First-principles data

When an O atom (bonded to 3 In; 3.69 Å from the defect) at an O vacancy holding one H (charge -1; as H on metal; the missing O was bonded to 1 In, 2 Ga and 1 Zn; nearest metals Ga at 2.0 Å, Zn at 2.0 Å, Ga at 2.2 Å, In at 2.4 Å and Zn at 3.3 Å) in amorphous InGaZnO4 is calculated with HSE06 on r²SCAN geometries (remark: such values missed their lab check; a learned potential made the glass; it may ionize in a larger cell; metals trap two of the electrons, and in HSE06 such forms are almost never as stable as charge +1), the ¹⁷O quadrupole coupling constant (C_Q) is 5.44 MHz.